Calculated properties

According to r²SCAN, CaEu<sub>2</sub>Te<sub>3</sub> (P-3m1, no. 164) (remark: the magnetic order is undecided) has a largest local moment of 6.91 Bohr magnetons, a magnetisation μ<sub>0M</sub> of 0.79 T, a magnitude of the spin polarization at the Fermi level of 100 % and an energy of the lowest non-ferromagnetic order relative to the ferromagnetic state of 1 meV per magnetic atom.

At the r²SCAN level, CsScO<sub>2</sub> (Fd-3m, no. 227) shows a total magnetic moment per atom of 0.00 μB/atom.